DFT results

- RbBi2Br7 (1 0 0) surface [No. 2], film 14.7 angstroms in thickness: LDA ionization potential (IP) 6.63 eV
- Ba3Zr2TiO9 [No. 164]: HSE06 calculated max. energy gap near E_F 4.110 eV, calculated HOMO-LUMO energy gap ΔE_HL 4.110 eV